Relaxed structures from a DFT study of the reaction NH3 → NH2* + H* (dissociative adsorption) on bare Rh(111)

They can include metastable forms and reference structures, such as a clean host or a free molecule. Learned potentials proposed many of the starting structures, and made any amorphous part.

A slab (H3NRh64, net moment 0.9 μB), relaxed in r2SCAN+rVV10 with the first 32 atoms held:
68
Lattice="10.7142 0 0 -5.3571 9.2788 0 0 0 22.5" pbc="T T F"
Rh 0 1.546 6
Rh 2.679 1.546 6
Rh 5.357 1.546 6
Rh 8.036 1.546 6
Rh -1.339 3.866 6
Rh 1.339 3.866 6
Rh 4.018 3.866 6
Rh 6.696 3.866 6
Rh -2.679 6.186 6
Rh 0 6.186 6
Rh 2.679 6.186 6
Rh 5.357 6.186 6
Rh -4.018 8.506 6
Rh -1.339 8.506 6
Rh 1.339 8.506 6
Rh 4.018 8.506 6
Rh 1.339 0.773 8.187
Rh 4.018 0.773 8.187
Rh 6.696 0.773 8.187
Rh 9.375 0.773 8.187
Rh 0 3.093 8.187
Rh 2.679 3.093 8.187
Rh 5.357 3.093 8.187
Rh 8.036 3.093 8.187
Rh -1.339 5.413 8.187
Rh 1.339 5.413 8.187
Rh 4.018 5.413 8.187
Rh 6.696 5.413 8.187
Rh -2.679 7.732 8.187
Rh 0 7.732 8.187
Rh 2.679 7.732 8.187
Rh 5.357 7.732 8.187
Rh -0.001 0.001 10.341
Rh 2.68 0.002 10.339
Rh 5.355 0.003 10.339
Rh 8.036 0 10.341
Rh -1.339 2.319 10.341
Rh 1.342 2.321 10.336
Rh 6.693 2.321 10.336
Rh 0.003 4.639 10.339
Rh 8.032 4.64 10.339
Rh -1.339 6.959 10.34
Rh 1.341 6.956 10.339
Rh 4.018 6.956 10.337
Rh 6.695 6.957 10.339
Rh 4.018 2.329 10.358
Rh 2.687 4.635 10.358
Rh 5.349 4.635 10.358
Rh -0.001 1.546 12.5
Rh 2.67 1.534 12.492
Rh 5.366 1.534 12.492
Rh 8.036 1.546 12.5
Rh -1.339 3.866 12.5
Rh 1.324 3.865 12.491
Rh 6.712 3.865 12.491
Rh -2.677 6.187 12.501
Rh -0.002 6.187 12.5
Rh 2.672 6.199 12.491
Rh 5.364 6.2 12.492
Rh -4.017 8.505 12.5
Rh -1.339 8.503 12.501
Rh 1.339 8.505 12.5
Rh 4.018 8.507 12.5
Rh 4.018 3.866 12.611
N 4.019 3.865 14.741
H 4.062 2.911 15.087
H 3.173 4.306 15.089
H 4.824 4.378 15.086

A slab (H3NRh64, net moment 1 μB), relaxed in r2SCAN+rVV10 with the first 32 atoms held:
68
Lattice="10.7142 0 0 -5.3571 9.2788 0 0 0 22.5" pbc="T T F"
Rh 0 1.546 6
Rh 2.679 1.546 6
Rh 5.357 1.546 6
Rh 8.036 1.546 6
Rh -1.339 3.866 6
Rh 1.339 3.866 6
Rh 4.018 3.866 6
Rh 6.696 3.866 6
Rh -2.679 6.186 6
Rh 0 6.186 6
Rh 2.679 6.186 6
Rh 5.357 6.186 6
Rh -4.018 8.506 6
Rh -1.339 8.506 6
Rh 1.339 8.506 6
Rh 4.018 8.506 6
Rh 1.339 0.773 8.187
Rh 4.018 0.773 8.187
Rh 6.696 0.773 8.187
Rh 9.375 0.773 8.187
Rh 0 3.093 8.187
Rh 2.679 3.093 8.187
Rh 5.357 3.093 8.187
Rh 8.036 3.093 8.187
Rh -1.339 5.413 8.187
Rh 1.339 5.413 8.187
Rh 4.018 5.413 8.187
Rh 6.696 5.413 8.187
Rh -2.679 7.732 8.187
Rh 0 7.732 8.187
Rh 2.679 7.732 8.187
Rh 5.357 7.732 8.187
Rh 2.684 0.001 10.347
Rh 5.357 0.005 10.348
Rh 8.032 0.006 10.342
Rh 10.711 0 10.341
Rh 1.339 2.312 10.344
Rh 6.692 2.314 10.34
Rh -2.678 4.637 10.333
Rh -0.002 4.628 10.334
Rh 2.68 4.628 10.335
Rh 5.354 4.636 10.333
Rh -4.018 6.963 10.338
Rh -1.339 6.962 10.337
Rh 1.338 6.962 10.332
Rh 4.016 6.962 10.337
Rh 4.035 2.305 10.379
Rh 9.358 2.309 10.368
Rh -0.013 1.542 12.501
Rh 2.659 1.558 12.525
Rh -1.333 3.876 12.496
Rh 1.339 3.866 12.496
Rh 4.012 3.891 12.499
Rh 6.695 3.932 12.471
Rh -2.675 6.194 12.495
Rh -0.001 6.175 12.493
Rh 2.678 6.175 12.493
Rh 5.35 6.196 12.496
Rh 1.349 8.442 12.467
Rh -4.031 8.502 12.503
Rh -1.349 8.47 12.523
Rh 4.022 8.496 12.5
Rh 5.403 1.576 12.649
Rh 8.03 1.562 12.592
H 4.005 0.771 13.503
N 6.768 1.523 14.196
H 6.759 0.694 14.783
H 6.789 2.345 14.793

A slab (H3NRh64, net moment 0.9 μB), relaxed in r2SCAN+rVV10 with the first 32 atoms held:
68
Lattice="10.7142 0 0 -5.3571 9.2788 0 0 0 22.5" pbc="T T F"
Rh 0 1.546 6
Rh 2.679 1.546 6
Rh 5.357 1.546 6
Rh 8.036 1.546 6
Rh -1.339 3.866 6
Rh 1.339 3.866 6
Rh 4.018 3.866 6
Rh 6.696 3.866 6
Rh -2.679 6.186 6
Rh 0 6.186 6
Rh 2.679 6.186 6
Rh 5.357 6.186 6
Rh -4.018 8.506 6
Rh -1.339 8.506 6
Rh 1.339 8.506 6
Rh 4.018 8.506 6
Rh 1.339 0.773 8.187
Rh 4.018 0.773 8.187
Rh 6.696 0.773 8.187
Rh 9.375 0.773 8.187
Rh 0 3.093 8.187
Rh 2.679 3.093 8.187
Rh 5.357 3.093 8.187
Rh 8.036 3.093 8.187
Rh -1.339 5.413 8.187
Rh 1.339 5.413 8.187
Rh 4.018 5.413 8.187
Rh 6.696 5.413 8.187
Rh -2.679 7.732 8.187
Rh 0 7.732 8.187
Rh 2.679 7.732 8.187
Rh 5.357 7.732 8.187
Rh 2.681 0.003 10.34
Rh 8.031 0 10.334
Rh 1.343 2.318 10.338
Rh 4.025 2.315 10.345
Rh 6.691 2.32 10.341
Rh 9.372 2.32 10.332
Rh -0.01 4.644 10.335
Rh 2.679 4.638 10.332
Rh 5.361 4.635 10.341
Rh -1.344 6.963 10.346
Rh 1.33 6.965 10.335
Rh 4.019 6.957 10.339
Rh 6.694 6.956 10.34
Rh -5.356 9.278 10.338
Rh 5.355 0.018 10.377
Rh 8.018 4.631 10.368
Rh 0.009 1.545 12.495
Rh 2.656 1.549 12.498
Rh 8.097 1.519 12.472
Rh -1.33 3.865 12.495
Rh 1.33 3.868 12.494
Rh 3.969 3.891 12.461
Rh -2.688 6.178 12.502
Rh -0.003 6.171 12.495
Rh 2.67 6.19 12.493
Rh 5.352 6.195 12.499
Rh -4.015 8.502 12.499
Rh -1.362 8.5 12.533
Rh 1.365 8.48 12.527
Rh 4.022 8.494 12.496
Rh 6.705 3.852 12.594
Rh 5.378 1.581 12.658
H 0.002 9.257 13.516
N 6.015 2.796 14.199
H 6.719 2.384 14.805
H 5.303 3.232 14.778

A slab (H3NRh64, net moment 0.9 μB), relaxed in r2SCAN+rVV10 with the first 32 atoms held:
68
Lattice="10.7142 0 0 -5.3571 9.2788 0 0 0 22.5" pbc="T T F"
Rh 0 1.546 6
Rh 2.679 1.546 6
Rh 5.357 1.546 6
Rh 8.036 1.546 6
Rh -1.339 3.866 6
Rh 1.339 3.866 6
Rh 4.018 3.866 6
Rh 6.696 3.866 6
Rh -2.679 6.186 6
Rh 0 6.186 6
Rh 2.679 6.186 6
Rh 5.357 6.186 6
Rh -4.018 8.506 6
Rh -1.339 8.506 6
Rh 1.339 8.506 6
Rh 4.018 8.506 6
Rh 1.339 0.773 8.187
Rh 4.018 0.773 8.187
Rh 6.696 0.773 8.187
Rh 9.375 0.773 8.187
Rh 0 3.093 8.187
Rh 2.679 3.093 8.187
Rh 5.357 3.093 8.187
Rh 8.036 3.093 8.187
Rh -1.339 5.413 8.187
Rh 1.339 5.413 8.187
Rh 4.018 5.413 8.187
Rh 6.696 5.413 8.187
Rh -2.679 7.732 8.187
Rh 0 7.732 8.187
Rh 2.679 7.732 8.187
Rh 5.357 7.732 8.187
Rh 0 0.003 10.342
Rh 5.357 0 10.34
Rh 8.036 0 10.345
Rh 1.345 2.318 10.34
Rh 4.017 2.32 10.341
Rh 6.696 2.319 10.339
Rh 9.374 2.318 10.34
Rh 0.001 4.638 10.331
Rh 2.683 4.636 10.34
Rh 8.025 4.643 10.336
Rh -1.348 6.966 10.336
Rh 1.34 6.96 10.339
Rh 4.016 6.957 10.342
Rh 6.69 6.963 10.346
Rh 2.679 0.019 10.37
Rh 5.341 4.629 10.37
Rh -0.008 1.545 12.499
Rh 5.385 1.53 12.493
Rh 8.072 1.56 12.523
Rh -1.349 3.874 12.493
Rh 1.289 3.895 12.461
Rh 6.708 3.881 12.499
Rh -2.683 6.188 12.498
Rh -0.012 6.19 12.493
Rh 2.676 6.194 12.499
Rh 5.348 6.177 12.503
Rh -4.015 8.518 12.503
Rh -1.347 8.488 12.499
Rh 1.346 8.467 12.524
Rh 4.035 8.496 12.502
Rh 2.695 1.555 12.599
Rh 4.018 3.848 12.599
H 6.708 0.762 13.495
N 3.3 2.734 14.174
H 4.008 2.325 14.777
H 2.578 3.151 14.755
